Crystal  Space group  Case  Theory  Work function [eV]
ScZr2N3(10-10) surface  P-3m1  thickness t = 8.3 Å  DFT (PBEsol)  4.01